First-principles data

InSO₃H in P1̄, triclinic; HSE06 (remark: doubtful); hole effective mass (harmonic mean over directions) 1.765 mₑ
Cd$_{6}$Pb$_{2}$Se$_{4}$Te$_{3}$S in Fmm2, No. 42; WC; hole effective mass (harmonic mean over directions) 1.722 mₑ
Pb$_{4}$Sr$_{2}$I$_{11}$Br in Pm, No. 6; r²SCAN+rVV10; hole effective mass (harmonic mean over directions) 1.617 mₑ; Hill-averaged shear modulus G$_{H}$ 6.64 GPa; Hill-averaged Young's modulus 17.10 GPa; maximum zone-centre phonon frequency ω$_{max}$ of the modelled cell 159.7 cm^-1; ΔH$_{mix}$ relative to SrPb$_{2}$Br$_{6}$ (R$\bar{3}$m) and SrPb$_{2}$I$_{6}$ (R$\bar{3}$m) -8.043 meV/atom; Poisson's ratio (Hill) 0.288
Pb$_{2}$NaRbAs$_{2}$ in P3m1, No. 156; AM05; hole effective mass (harmonic mean over directions) 0.355 mₑ
Ca$_{2}$SCl$_{2}$ in R$\bar{3}$m, No. 166; rev-vdW-DF2 (remark: doubtful); hole effective mass (harmonic mean over directions) 0.967 mₑ
Ir$_{4}$P$_{3}$N$_{5}$ in P1, No. 1; AM05 (remark: doubtful); hole effective mass (harmonic mean over directions) 0.426 mₑ
Ca2NbN3 in C2/c; optB88-vdW; hole effective mass (harmonic mean over directions) 0.555 mₑ
chalcopyrite BeSiN2 in I-42d; HSE06 (remark: doubtful); hole effective mass (harmonic mean over directions) 0.658 mₑ